Formula	Symmetry	Case	Theory	Remark	Specific surface energy [J m-2]
vanadium oxytrifluoride (VOF3)	Cc, monoclinic	(11-1) face	r²SCAN+rVV10	may be polar	0.3
ThCr2Si2-type BaCu2S2	-	(110) face	r²SCAN+rVV10	-	0.8
strontium nickel boride (SrNi12B6)	R-3m, rhombohedral	(12-32) face, no spin	r2SCAN meta-GGA	-	2.1
PrMgGa	P-62m	(11-20) surface	r2SCAN meta-GGA	-	1.1
CaAu12Pb3Bi2	Imm2	(100) surface	r2SCAN meta-GGA	-	0.6
Pb5O4I2	C2/m, monoclinic	(201) face	r²SCAN+rVV10	-	0.3
PoOBr2	P2_1/m, monoclinic	(001) face	r²SCAN+rVV10	-	0.1
bismuth copper telluride (BiCuTe2)	P6_3mc, hexagonal	(0001) face	r²SCAN+rVV10	-	0.3
Mg3PdGe4O12	P1, triclinic	(010) face	r2SCAN meta-GGA	-	1.4
C15 TaV2	Fd-3m, cubic	(111) face	r2SCAN meta-GGA	-	2.9
intermetallic YScAg2	Fm-3m, cubic	(111) face	DFT (PBE)	-	1.1
TlAg3Te2	C2/m	(001) surface	r²SCAN+rVV10	-	0.2
intermetallic LaAuSn	P6_3mc, hexagonal	(0001) face	r²SCAN+rVV10	-	1.3
lithium magnesium hafnium antimonide (LiMgHf2Sb2)	P-4m2, tetragonal	(111) face	DFT (PBE)	-	0.6
thorium platinum gold germanide (ThPtAuGe2)	I4mm, tetragonal	(100) face	r²SCAN+rVV10	-	1.2
tetragonal germanium arsenide	-	(101) face	r²SCAN+rVV10	-	0.5